Computed values

r2SCAN run on Ce2WC2(101) surface (P4_2/mnm, No. 136), outermost layer half a plane of Ce, subsurface W finished: work function = 2.9 eV
r2SCAN run on HfTi5C5 (C2/m), (20-1) surface, ending in Ti3C2 over Ti finished: work function = 3.9 eV
r2SCAN run on koutekite (Cu5As2), (010) facet, outermost layer half a plane of Cu, subsurface Cu and As finished: work function = 5.0 eV
r2SCAN run on Ba4Al3Ge5 (P-6m2), (10-10) surface, ending in half a plane of Ba over Al2Ge (out of Al2Ge2), 3 Ge (out of AlGe3) and 4 Ba finished: work function = 2.2 eV